First-principles data

r2SCAN gives the (001) surface plane of HfO₂ (hafnia) in Pbca, No. 61 (15.1-Å-thick slab) a VBM depth below vacuum of 7.51 eV.